1. Pb3Sn3S2Se4 (space group P-3m1), (10-10) surface, 3.6 Å film: r²SCAN+rVV10 (remark: doubtful: it includes the strain energy of another functional's geometry) surface energy σ 0.56 J m-2